ωB97M-V/SMD//B3LYP-D4 gives water-induced Si–F bond scission in the Si(SiH₃)₃–F cluster model of post-halogen-etch Si in aqueous media (associative reaction in pure water with 2 more waters included explicitly) (remark: this method missed its lab check) an electronic energy of the product complex relative to the separated reactants of -16.7 kJ/mol.

PBE0-D3(BJ)//ωB97X-D3(BJ) gives the pre-reaction complex of the gas-phase silylation CoCl₂ + SiHCl₃ → Co(SiCl₃)Cl + HCl (spin-3/2 state) (remark: not checked against measurements) an enthalpy at 298 K relative to the separated reactants of -30.9 kJ/mol.

rev-vdW-DF2 gives the reaction Rh(MeCp)(chd)* → Rh(cyclo[CH2CHCHCHCHCH])(MeCp)* + H* on Rh(111) precovered with 10.2 H per nm² (1.57 nm² cell, chd: 1,3-cyclohexadiene) a C-H distance in the transition state (breaking bond) of 1.52 Å, a magnitude of the transition state's imaginary frequency (rigid slab) of 876 cm-1, a net Bader charge on the adsorbate in the transition state of 0.21 e and a zero-point correction to the forward barrier of -0.15 eV.

PBEsol gives the band of the N-C stretch of CH2 bonded to C and N (mixed with the C-C stretch of CH3 bonded to C; rock of CH3 bonded to C; the lower in wavenumber of 2 such; one mode per cell) at the reacting site before the step N-Hf(NH2)(NEtMe)2* + NH3 → N-Hf(NH2)2(NEtMe)* + HNEtMe (earlier: Hf(NEtMe)4 binds at N-H and loses NEtMe as HNEtMe, then NH3 replaces the grafted group's NEtMe with NH2, releasing HNEtMe) on β-Si₃N₄(0001) surface terminated with 6.0 NH₂ and 6.0 NH per nm² (slab model with a cell area of 1.5 nm²) (remark: not checked against measurements; rough, from few k-points) an infrared intensity (per cell, summed over both in-plane directions) of 7.8 km/mol.

r²SCAN with HSE06 band edges gives Au substituting for Y in rhombohedral yttrium oxyfluoride (R3̄m) (remark: such peaks were too low in GaN) an emission peak if radiative (electron capture at charge -1) of 1.82 eV.

HSE06 ΔSCF gives an O atom (bonded to 2 Si at 1.59 to 1.74 Å with an angle of 128°; 2.2 Å from the defect's centre; 4.0 Å into the amorphous SiO2 from the interface) at interstitial H (charge -1; 3.5 Å into the amorphous SiO2 from the interface) in a stack of nitrided SiO2 on 4H-SiC(11-20) (remark: atoms' shifts narrowly missed their lab check; one small model of the interface) a core-level O 1s binding-energy shift (relative to the mean line inside the amorphous SiO2 without the defect) of -2.34 eV.

ωB97X-D3(BJ) predicts that the post-reaction complex of the ligand exchange TiI₄ + In(CH₃)₃ → Ti(CH₃)I₃ + In(CH₃)₂I in the gas phase (multiplicity = 1) has an entropy at 298 K and 1 bar relative to the separated reactants of -158.5 J/(mol K), a I-In distance (additional bond between the two reactants) of 2.83 Å, a I-In Mayer bond order (additional bond between the two reactants) of 0.52 and a total Hirshfeld charge on the first reactant's atoms of -0.10 e.

DD-r²SCAN gives Nb substituting for Al in α-aluminum oxide (R3̄c) (net magnetization 1 μB (q = +1), 2 μB (q = 0)) (remark: such values missed their lab check) an emission width at 0 K (electron capture at charge +1) of 0.77 eV and an emission width at 0 K (hole capture at charge 0) of 0.73 eV.

r2SCAN gives a free-standing [100] nanowire (d = 0.59 nm) of triniobium aluminide (Pm3̄n) (8 atoms per unit cell, composition Al₂Nb₆) (remark: magnetic here, unlike the bulk, perhaps spuriously) a mean change in bond length on relaxing from the ideal cut of -4.8 % and a largest distance between nuclei across the wire of 4.7 Å.

r2SCAN predicts that a free-standing [110] nanowire (d = 1.21 nm) of Ru₂Al₃ (I4/mmm) (37 atoms per unit cell, composition Al₂₂Ru₁₅) (remark: not checked against measurements; magnetic here, unlike the bulk, perhaps spuriously) has an excess energy over the bulk crystal (0 K, surplus atoms referred to Ru metal) of 0.666 eV/atom and an excess energy per nominal surface area (0 K, surplus atoms referred to Ru metal) of 2.39 J/m².

PBEsol ΔSCF on r²SCAN geometries gives an O-site vacancy neighboring H in an interstitial position in antiferrodistortive STO (charge +1, on the O site with 2 Ti at 1.96 Å and 4 Sr at 2.67 to 2.85 Å, atom: Ti with 5 O at 1.85 to 1.97 Å and 1 H at 2.04 Å, 2.0 Å from the defect) (remark: such values missed their lab check, which had only other elements; the H fills the vacancy) a core-level Ti 2p binding-energy shift (relative to the perfect crystal) of -0.19 eV.

PBEsol gives the band of the O-H stretch of OH bonded to three Ti (4 modes per cell) on O-terminated TiN(111) (a full O layer at the next N sites) with H on 1/3 of the O atoms (slab model with a cell area of 0.9 nm²) (remark: such values missed their lab check in r2SCAN+rVV10; an idealized termination) a harmonic wavenumber (intensity-weighted mean) of 3692 cm-1.

HSE06 on r²SCAN geometries predicts that a Zn atom (bonded to 4 O at 1.97 to 2.11 Å) in amorphous oxide of In and Zn in the atomic ratio 1:2 (undefected host, quenched structure no. 5) (remark: such values missed their lab check; a learned potential made the glass) has a quadrupole coupling C_Q of ⁶⁷Zn of 16.6 MHz.

LAK with a full core hole on r²SCAN geometries gives an O atom (neighbours Ga at 1.77 Å (which has 4 O), Ga at 1.80 Å (4 O); 2.2 Å from the defect) at an O vacancy (charge +2; the missing O was bonded to 1 In and 2 Ga; nearest metals Ga at 2.0 Å, In at 2.4 Å, Ga at 2.5 Å, Ga at 3.4 Å and Ga at 3.7 Å) in amorphous oxide of In and Ga in the atomic ratio 1:5 (remark: such values missed their lab check; a learned potential made the glass; the structure isn't a minimum in HSE06; includes a lasting rearrangement of the glass) a shift of the onset of the O K-edge absorption (relative to the same atom without the defect) of -1.59 eV and a shift of the centroid of the O K-edge absorption (relative to the same atom without the defect) of -0.64 eV.

r2SCAN predicts that an O atom (neighbours Ga at 1.83 Å (which has 4 O), Ga at 1.88 Å (4 O), In at 2.12 Å (5 O)) in amorphous mixed oxide of indium, gallium and zinc in the atomic proportions 2:3:1 (undefected host, quenched structure no. 7) (remark: not checked against measurements; a learned potential made the glass) has an initial-state O 1s binding-energy shift (relative to its element's mean in the defect-free film) of 0.10 eV.

HSE06 gives V_O + S near the interface of a-La₂O₃ on a-SiO₂ (in the amorphous La₂O₃, 0.5 Å away from interface 1) (remark: one site in one model; a metastable level; includes a wider rearrangement of the stack; this method missed its lab check) a transition level above valence band of amorphous La2O3 (+2/+1) of 2.49 eV.

r²SCAN-D4/SMD//B3LYP-D4 gives solution-phase (water) cleavage of Si-H in cluster Si(CH₃)₃-H representing H-rich SiC or SiCO, by HF₂⁻ (direct reaction in 1 M etchant without forming an adduct, 3 extra explicit solvent waters) (remark: this method missed its lab check) a Gibbs energy of the reactant complex relative to the separated reactants (25 °C) of 24.0 kJ/mol, a Gibbs energy of the transition state relative to the separated reactants (Si-F forms, Si-H breaks and H transfer, 25 °C) of 88.3 kJ/mol and a Gibbs energy of the product complex relative to the separated reactants (25 °C) of -58.7 kJ/mol.

r2SCAN gives an O atom (bonded to 1 Ga and 4 Zn; 2.95 Å from the defect) at an O vacancy (charge +2; the missing O was bonded to 1 In, 1 Ga and 2 Zn; nearest metals Zn at 2.1 Å, Zn at 2.3 Å, In at 2.4 Å, Ga at 2.4 Å and Zn at 3.3 Å) in amorphous mixed oxide of indium, gallium and zinc in the atomic proportions 2:1:3 (remark: not checked against measurements; a learned potential made the glass; without the cell's charged background, about 0.2 eV higher per unit of positive charge; with the core hole its sign may differ) an initial-state O 1s binding-energy shift (relative to its element's mean in the defect-free film) of 0.19 eV and an initial-state O 1s binding-energy shift (relative to the same atom without the defect) of 0.34 eV.

r2SCAN predicts that an O atom (neighbours Ga at 1.96 Å (which has 5 O), In at 2.03 Å (4 O), In at 2.16 Å (5 O); 2.79 Å from the defect) at an O vacancy holding one H (charge +1; as H on metal; the missing O was bonded to 1 In and 2 Ga; nearest metals Ga at 1.9 Å, Ga at 1.9 Å, In at 2.4 Å, In at 3.4 Å and Ga at 3.5 Å) in amorphous oxide of In and Ga in the atomic ratio 1:1 (remark: not checked against measurements; a learned potential made the glass; without the cell's charged background, about 0.2 eV higher per unit of positive charge; with the core hole its sign may differ) has an initial-state O 1s binding-energy shift (relative to its element's mean in the defect-free film) of 0.27 eV and an initial-state O 1s binding-energy shift (relative to the same atom without the defect) of 0.45 eV.

rev-vdW-DF2 gives the reaction TaF5* → TaF4* + F* on Al-terminated Al3Ta(110) precovered with 17.2 H per nm² (1.4 nm² cell) (remark: this method missed its lab check on clean surfaces' barriers; the surface itself rearranges; the search may have missed a lower arrangement of the layer; may include a further rebuilding of the surface) an activation barrier from the adsorbed reactant of 0.62 eV.

harmonic transition-state theory on RPBE//rev-vdW-DF2 gives dissociation of adsorbed SiCl₄ into adsorbed SiCl₃ and adsorbed Cl on Ni-terminated δ-Ni₂Si(100), axes ordered b < a < c, at a CH₂CHCH₂ precoverage of 2.9 nm⁻² (periodic surface cell of 1.05 square nanometres) (remark: the layer rearranges into a higher form than its reference, and a lower one may exist; may be too fast, as any rise to the separated fragments isn't counted) a log10 of the reaction probability per collision from the gas (300 °C, if the layer doesn't block it) of -23.3.

HSE06 on r²SCAN+rVV10 geometries predicts that B3-type Al₀.₇₅Sc₀.₂₅N with cation-site occupancies of 8.33% Mg and 8.33% Hf (zero pressure, one Al₂₈Sc₁₂Hf₄Mg₄N₄₈ SQS) (remark: not checked against measurements) has an energy relative to the wurtzite phase of 124.7 meV per formula unit.

ωB97M-V/SMD//B3LYP-D4 gives the aqueous cleavage of the Si-O bond of Si(OH)3-OH by H3PO4 (6 further explicit waters, etchant at 1 mol/L, associative path) (remark: this method missed its lab check) a Gibbs energy barrier at 25 °C (largest rise from the reactants or any minimum reached first) of 66.2 kJ/mol, a log10 of the Eyring rate per bond in s⁻¹ (25 °C, 1 mol/L of etchant) of 1.2 and a log10 of the second-order Eyring rate constant per bond in L mol⁻¹ s⁻¹ (25 °C, dilute limit) of 1.2.

r²SCAN+rVV10 gives the tetragonal (P42/nmc) phase of ZrO₂ with cation-site Sc on 6.25% of cation sites and anion-site Cl on 3.12% of anion sites (zero pressure, one Zr₃₀Sc₂O₆₂Cl₂ SQS) (remark: not checked against measurements; the tetragonal cell is distorted, and is tetragonal only on average) a shortest edge of the pseudocubic cell of 5.114 Å, a middle edge of the pseudocubic cell of 5.130 Å and a longest edge of the pseudocubic cell of 5.262 Å.

harmonic transition-state theory on r²SCAN+rVV10//rev-vdW-DF2 gives the reaction Co(acac)2* → Co(CH3C(O)CHC(CH2)O)(acac)* + H* on Si-terminated CoSi2(111) precovered with 5.4 Cl per nm² (1.49 nm² cell, acac: acetylacetonate) (remark: the same calculation in rev-vdW-DF2 missed its lab check on clean surfaces' barriers; may be too fast, as any rise to the separated fragments isn't counted; may be bound too weakly, as this method favours another spin) a log10 of the forward rate constant in s⁻¹ (200 °C) of 7.3, a log10 of the forward rate constant in s⁻¹ (300 °C) of 8.0, a log10 of the forward rate constant in s⁻¹ (400 °C) of 8.5 and a log10 of the reaction probability per collision from the gas (300 °C, if the layer doesn't block it) of 0.0.

DLPNO-CCSD(T)/CBS//B3LYP-D4 plus ωB97M-V/SMD solvation predicts that the aqueous cleavage of the Si-Si bond of Si(OH)3-SiH2PH2 (a cluster model of phosphorus-doped silicon) by water (3 further explicit waters, in pure water, an alternative to the lowest path found, associative path) (remark: this method missed its lab check) has a Gibbs energy barrier at 25 °C (largest rise from the reactants or any minimum reached first) of 115.2 kJ/mol.

DD-PBE0 on HSE06 geometries predicts that Bi substituting for Si in low quartz (silica) (charge 0, spin 1/2, about C1 symmetry, nucleus: Si with 4 O at 1.60 to 1.62 Å, 4.27 Å from the atom with the most spin) (remark: the isotropic part lacks core polarization) has an isotropic ²⁹Si hyperfine coupling a of -11.5 MHz and an axial ²⁹Si hyperfine coupling b (A∥ = a + 2b) of -1.34 MHz.

r2SCAN gives Ge at the coincidence-site interface formed by Ru(0001) and low (α) quartz SiO₂(0001) with O termination (areal solute density 1/0.82 nm⁻², commensurate 13:4 surface cells, θ = 13.9°, ε(SiO₂) = -0.9%, -0.9%) (remark: not checked against measurements; an idealized interface, with no sites tried inside the SiO2; the fracture surfaces are metastable; the bare oxygen-rich face may have a lower form) a free-surface segregation energy from a substitutional site in bulk Ru (negative if bound) (solute on the Ru fracture surface) of -1.70 eV.

PBEsol on HSE06 geometries predicts that substitutional Au neighboring substitutional Se in silicon-I (charge 0, spin 1/2, about Cs symmetry, nucleus: Si with 3 Si at 2.32 to 2.33 Å and 1 Au at 2.35 Å, 2.35 Å from the atom with the most spin) (remark: not a gapped ground state in this method; sensitive to the k-mesh; the isotropic part lacks core polarization) has an isotropic ²⁹Si hyperfine coupling a of 8.67 MHz and an axial ²⁹Si hyperfine coupling b (A∥ = a + 2b) of -0.32 MHz.

r2SCAN gives defect complex of N_O and F near the interface of amorphous Al₂O₃ on amorphous InGaZnO₄ (in the amorphous InGaZnO₄, 6.5 Å away from interface 1) (remark: one site in one model; one charge is only metastable; the glass itself may hold the carrier; includes a wider rearrangement of the stack; an unsure charge correction; its depth differs with its charge; the same calculation in HSE06 missed its lab check) a transition level above valence band of amorphous InGaZnO4 (+5/+4) of -0.16 eV.

HISS gives a V_O–H pair near the monoclinic HfO₂(001)/amorphous SiO₂ heterointerface (d = 2.5 Å from interface 1 into m-HfO₂) (remark: one site in one model; a metastable level in HSE06; includes a wider rearrangement of the stack; the same calculation in HSE06 missed its lab check) a transition level above valence band of monoclinic HfO2 (0/-1) of 5.13 eV.

r2SCAN predicts that Lu-doped, O-deficient tetragonal ZrO₂ (P42/nmc) with Lu on 6.25% of cation sites and compensating vacancies on 1.56% of O sites (lattice-matched to the polar phase's (111) plane under 0% biaxial strain, own minimum-energy orientation, cation disorder from a single Zr₃₀Lu₂O₆₃ SQS) (remark: the same calculation in r2SCAN+rVV10 missed its lab check) has an energy relative to the polar Pca21 film of 10.1 meV per formula unit.